With GLLB-SC, we obtain for trigonal NaAgCl2 (P-3m1) ((0001) biaxial strain, ε = -0.75%) an orientationally averaged effective hole mass (harmonic average) of 1.386 m_e. Calculations on 2H-SiC (P6_3mc) ((0001) biaxial strain, ε = -1.5%) with DFT (r2SCAN) yield an orientationally averaged effective hole mass (harmonic average) of 0.680 m_e, a strain energy of 9.484 meV atom⁻¹ and a mean in-plane stress (negative in compression) of -10.09 GPa. As measured, unstrained SiC (α, P63mc) has a hole mass of 1 m_e (weighted average). With TASK, we obtain for vacancy-ordered double perovskite Cs2TiCl6 (pressure: 1.5 GPa) (remark: doubtful) an orientationally averaged effective hole mass (harmonic average) of 1.864 m_e. Calculations on monoclinic Rb2GeSe3 (C2/m) with DFT (PBE) yield an orientationally averaged effective hole mass (harmonic average) of 1.566 m_e. Calculations on orthorhombic Li3SbO4 (Pmn2_1) with TPSS yield an orientationally averaged effective hole mass (harmonic average) of 1.196 m_e. With DFT (PBEsol), we obtain for tetragonal AlSi2NbO8 (I-4m2) an orientationally averaged effective hole mass (harmonic average) of 1.855 m_e. With SCAN, we obtain for HgMg5Te6 (Cm) an orientationally averaged effective hole mass (harmonic average) of 0.381 m_e. With DFT (r2SCAN), we obtain for orthorhombic Ti2ZrO6 (Immm) (remark: doubtful) an orientationally averaged effective hole mass (harmonic average) of 0.617 m_e. With mBJ, we obtain for orthorhombic SnSi3O8 (Immm) an orientationally averaged effective hole mass (harmonic average) of 1.605 m_e. Calculations on wurtzite GaP (P63mc) with PBE+D4 yield an orientationally averaged effective hole mass (harmonic average) of 0.266 m_e. As measured, GaP (F-43m) has a hole mass of 0.6 m_e (single value). With DFT (PBEsol), we obtain for In2Ga3N5 (C2) (-2% uniaxial strain along [010]) an orientationally averaged effective hole mass (harmonic average) of 0.189 m_e and a strain energy of 2.074 meV atom⁻¹. Calculations on CdZnTe2 (P3m1) with DFT (PBE) yield an orientationally averaged effective hole mass (harmonic average) of 0.182 m_e, a G_H of 15.20 GPa, a Young's modulus (Voigt–Reuss–Hill average) of 40.24 GPa, an elastic tensor component C11 of 57.09 GPa and an elastic tensor component C12 of 30.51 GPa. With DFT (r2SCAN), we obtain for monoclinic TiGeSiO6 (P2) (ε_biax = -3% in the (001) plane, all other strains zero) (remark: doubtful) an orientationally averaged effective hole mass (harmonic average) of 2.541 m_e and a strain energy of 23.51 meV atom⁻¹. With DFT (PBE), we obtain for Sr2ZrHfO6 (P4/mmm) (remark: doubtful) an orientationally averaged effective hole mass (harmonic average) of 1.274 m_e. Calculations on orthorhombic BaPbTi2O6 (Amm2) (pressure: 3 GPa) with PBEsol+U (remark: doubtful) yield an orientationally averaged effective hole mass (harmonic average) of 0.882 m_e. Calculations on a freestanding sheet of MgH2O2 with PBEsol+D3(BJ) yield an orientationally averaged effective hole mass (harmonic average) of 1.076 m_e. Calculations on monoclinic BaTiO2S (Pm) (-1.6% strain applied along the [010] axis) with DFT (r2SCAN) yield an orientationally averaged effective hole mass (harmonic average) of 0.711 m_e. With rev-vdW-DF2, we obtain for ZnGeO2 (P4/nmm) (remark: doubtful) an orientationally averaged effective hole mass (harmonic average) of 0.966 m_e. Calculations on Ga4AlAs5 (Cm) (+2% uniaxial strain along [010], other dimensions held) with DFT (PBE) (remark: doubtful: the gap is so narrow that the bands may be inverted) yield an orientationally averaged effective hole mass (harmonic average) of 0.083 m_e. Calculations on trigonal MgZnO2 (P3m1) with DFT (r2SCAN) (remark: doubtful) yield an orientationally averaged effective hole mass (harmonic average) of 0.857 m_e. Calculations on tetragonal ZrSi5N8 (I-4) ((001) biaxial strain, ε = +1.5%) with GFN1-xTB (tight binding) (remark: doubtful) yield an orientationally averaged effective hole mass (harmonic average) of 3.220 m_e. With DFT (PBE), we obtain for MgCdAl4O8 (F-43m) an orientationally averaged effective hole mass (harmonic average) of 1.078 m_e. With DFT (PBE), we obtain for Cd3Hg3Be5ZnS12 (P31m) an orientationally averaged effective hole mass (harmonic average) of 0.409 m_e. With DFT-LDA, we obtain for LiYNCl (R3m) an orientationally averaged effective hole mass (harmonic average) of 1.742 m_e. Calculations on hexagonal Ca2ZnO3 (P-6m2) with optB86b-vdW yield an orientationally averaged effective hole mass (harmonic average) of 1.920 m_e. With DFT (PBE), we obtain for tetragonal Zr3HfO8 (P-4m2) ((001) biaxial strain, ε = -1%) (remark: doubtful) an orientationally averaged effective hole mass (harmonic average) of 1.189 m_e. With DFT-LDA, we obtain for trigonal GaAl5P3As3 (P3m1) ((0001) biaxial strain, ε = +2%) an orientationally averaged effective hole mass (harmonic average) of 0.267 m_e, a strain energy of 9.204 meV atom⁻¹ and a mean in-plane stress (negative in compression) of 3.395 GPa. With DFT (r2SCAN), we obtain for tetragonal LaYAl2O6 (P4/mmm) (sheared by +2.25% between the [110] and [001] axes) an orientationally averaged effective hole mass (harmonic average) of 0.859 m_e, a strain energy of 2.676 meV atom⁻¹ and a shear stress τ of 3.682 GPa. With rev-vdW-DF2, we obtain for hexagonal WMoSe4 (P-6m2) ((0001) biaxial strain, ε = +1.2%) an orientationally averaged effective hole mass (harmonic average) of 0.864 m_e, a strain energy of 3.952 meV atom⁻¹ and a mean in-plane stress (negative in compression) of 2.469 GPa. With r2SCAN+D3(BJ), we obtain for Al5P2As3 (Imm2) (on the lattice of Ga5P2As3) an orientationally averaged effective hole mass (harmonic average) of 0.356 m_e. Calculations on Cu2InAlO4 (P-6m2) (at 6 GPa) with PBE+D3 (remark: doubtful: the differences between the cells may be largely numerical noise or rounding) yield an orientationally averaged effective hole mass (harmonic average) of 1.412 m_e. With DFT-LDA, we obtain for alpha-MoO3 (Pnma) (sheared by +1.8% between the [010] and [100] axes) an orientationally averaged effective hole mass (harmonic average) of 1.592 m_e, a strain energy of 0.532 meV atom⁻¹ and a shear stress τ of 0.802 GPa.